{"formula": "the gas-phase dissociative electron attachment e⁻ + Mn(O2CH)2 → Mn(O2CH)⁻ + O2CH", "xc": "r2SCAN-D4//ωB97X-D3(BJ)", "remark": "not checked against measurements", "thermodynamic energy threshold E_thr at 0 K [eV]": 3.90}
{"formula": "amorphous oxide with a metal composition of In:Ga:Zn = 4:1:1", "case": "H atom (neighbours Ga at 1.58 Å (which has 3 O); nearest O at 2.65 and 2.72 Å) at an O vacancy holding one H (charge +1; as H on metal; the missing O was bonded to 1 In and 2 Ga; nearest metals Ga at 1.8 Å, In at 2.3 Å, Ga at 2.7 Å, In at 3.6 Å and In at 3.6 Å)", "xc": "r2SCAN", "remark": "such values missed their lab check, which had only other elements; a learned potential made the glass", "C_Q(²H) [MHz]": 0.069, "ηQ": 0.12}
{"formula": "m-ZrO2", "case": "oxygen vacancies, 3-fold O site, q = +2, 1e20 cm⁻³ defects, no phonon-carrier scattering", "xc": "HSE06 (partly with r2SCAN force constants) + T-matrix and Boltzmann transport", "remark": "the same calculation in r2SCAN missed its lab check on dopants that give free carriers; the defect's scattering is probably a little low; the host's anharmonic force constants fit less well than usual; a lower structure may have been missed; this charge state may not be the stable one", "⟨τph-def⁻¹⟩ at 1.5 THz [ns⁻¹]": 2.0, "⟨τph-def⁻¹⟩ at 2 THz [ns⁻¹]": 6.8, "⟨τph-def⁻¹⟩ at 3 THz [ns⁻¹]": 47, "⟨τph-def⁻¹⟩ at 4 THz [ns⁻¹]": 110, "⟨τph-def⁻¹⟩ at 6 THz [ns⁻¹]": 130, "⟨τph-def⁻¹⟩ at 8 THz [ns⁻¹]": 160}
{"formula": "amorphous HfO2 film surface with an areal OH density of 6.7/nm²", "case": "inhibitor layer of HCOOH (bound by HCOOH + OH* → CHO2* + H2O), 1.19 nm² periodic slab model", "xc": "HSE06-D3(BJ)//r2SCAN+rVV10", "remark": "r2SCAN+rVV10 missed its lab check on layers' densities and losses; one patch of a glass that a learned potential made", "stepwise reaction energy per added molecule for a coverage increase from 0 to 0.8 molecules/nm² [eV]": -0.52, "stepwise reaction energy per added molecule for a coverage increase from 0.8 to 1.7 molecules/nm² [eV]": -0.47, "stepwise reaction energy per added molecule for a coverage increase from 1.7 to 2.5 molecules/nm² [eV]": -0.68, "stepwise reaction energy per added molecule for a coverage increase from 2.5 to 3.3 molecules/nm² [eV]": -0.29, "stepwise reaction energy per added molecule for a coverage increase from 3.3 to 4.2 molecules/nm² [eV]": -0.75, "stepwise reaction energy per added molecule for a coverage increase from 4.2 to 5 molecules/nm² [eV]": -0.20}
{"formula": "amorphous Ga-Zn oxide (Ga:Zn = 5:1)", "case": "O atom (neighbours Ga at 1.89 Å (which has 5 O), Ga at 1.91 Å (3 O), Ga at 2.02 Å (5 O), Zn at 2.39 Å (5 O); 2.32 Å from the defect) at an O vacancy (charge +1; the missing O was bonded to 3 Ga; nearest metals Ga at 1.6 Å, Ga at 2.7 Å, Ga at 2.8 Å, Ga at 3.1 Å and Ga at 3.4 Å)", "xc": "LAK on r2SCAN geometries", "remark": "a learned potential made the glass; this form is never the stable one in HSE06", "l = 0 component of the spin population in the atom's PAW augmentation sphere [electrons]": 0.007, "l = 1 projected spin population in the atom's PAW augmentation sphere [electrons]": 0.053}
{"formula": "the reaction CH3CHCH* → CH3CCH* + H* on N-terminated ε-TaN(10-11)", "xc": "r2SCAN+rVV10//rev-vdW-DF2", "remark": "not checked against measurements", "reaction energy with each species adsorbed separately [eV]": -0.82}
{"formula": "amorphous InGaZnO4 of low density (4.75 g/cm³)", "case": "Ga atom (bonded to 5 O; 2.62 Å from the defect) at an O vacancy (charge 0; the missing O was bonded to 3 In and 1 Ga; nearest metals In at 1.6 Å, In at 2.2 Å, In at 2.5 Å, Ga at 2.6 Å and Zn at 3.4 Å)", "xc": "LAK on r2SCAN geometries", "remark": "such values missed their lab check; a learned potential made the glass", "⁷¹Ga quadrupole coupling C_Q (eQV_zz/h) [MHz]": -25.4}
{"formula": "Rh", "sg": "Fm-3m", "case": "suspended (111)-oriented film, 3.08 nm in thickness,, 14-atomic-layer-thick film", "xc": "r2SCAN", "remark": "magnetic here, unlike the bulk, perhaps spuriously; functionals differ widely on its moments", "DOS at EF [states/(eV atom)]": 1.30}
{"formula": "Lu-doped wurtzite AlN with Lu on 33.3% of cation sites", "case": "(0001) film, biaxial strain ε = -3%, one Al32Lu16N48 quasirandom cell, no domain walls", "xc": "PBEsol", "remark": "the same calculation in r2SCAN+rVV10 missed its lab check", "d33,f (clamped film, out-of-plane) [pm/V]": 4.96}
{"formula": "clean (10-10) surface of GaN", "case": "reaction Al (adatom) + Ga (top layer) → Al (top layer) + Ga (adatom) (incorporation of an adatom), 1.32 nm² simulation cell", "xc": "RPBE//r2SCAN+rVV10", "remark": "not checked against measurements", "incorporation energy E_inc, negative for favourable incorporation [eV]": -1.74}
{"formula": "CH3CCCCH3* dissociation into CH3CC* and CH3C* on the Al/Ni-terminated NiAl(110) surface", "xc": "optB88-vdW//rev-vdW-DF2", "remark": "not checked against measurements", "reaction energy with each species adsorbed separately [eV]": 0.28}
{"formula": "the first transition state in the aqueous cleavage of the Si-O bond of Si(CH3)3-OSiH3 (a cluster model of a low-k organosilicate) by OH⁻", "case": "3 further explicit waters, etchant at 1 mol/L, associative path; at this point: Si-O forms", "xc": "ωB97M-V/SMD//B3LYP-D4", "Si-O Wiberg bond order (bond to the leaving group)": 0.58, "intrinsic atomic orbital partial charge on the central silicon atom [e]": 1.53, "IAO atomic charge on the departing O atom [e]": -1.03, "Wiberg index for the partially formed Si-O bond": 0.18}
{"formula": "CH2OH* → CH2* + OH* on Si-terminated RhSi(011) (MnP-type, b < a < c)", "xc": "optB88-vdW//rev-vdW-DF2", "remark": "the same calculation in rev-vdW-DF2 missed its lab check", "energy barrier for the surface reaction from the adsorbed initial state [eV]": 0.43}
{"formula": "reaction TiBr4(g) + 13/2 [Al(CH3)2Cl]2(g) + 13/2 H2(g) → Al3Ti(s) + 26/3 Al(CH3)3(g) + 4/3 AlBr3(g) + 13 HCl(g)", "xc": "CCSD(T) with measured sublimation enthalpies and rev-vdW-DF2's formation energy of the solid", "enthalpy of reaction at 298 K [eV]": 23.01}
{"formula": "amorphous SiO2 film surface with an areal OH density of 4.1/nm²", "case": "reaction O-H* + BCl3 → O-BCl2* + HCl, 1.45 nm² periodic slab model", "xc": "optB88-vdW//r2SCAN+rVV10", "remark": "r2SCAN+rVV10 missed its lab check on barriers; one patch of a glass that a learned potential made; the slab has a lower form", "activation energy Ea referenced to the adsorbed state [eV]": 0.29, "apparent barrier (transition state vs. separated reactants) [eV]": -0.49}
{"formula": "H3O⁺-mediated Si–N hydrolysis in the SiN_x cluster model Si(NH2)2F-NHSiH3 in aqueous acid", "case": "no further explicit waters, etchant at 1 mol/L, associative path", "xc": "PBE0-D3(BJ)/SMD//B3LYP-D4", "remark": "this method missed its lab check; with so few waters the separated reactants lie too high, so the etchant seems too reactive", "product-complex free energy at 25 °C, referenced to the free reactants [kJ mol⁻¹]": -94.2}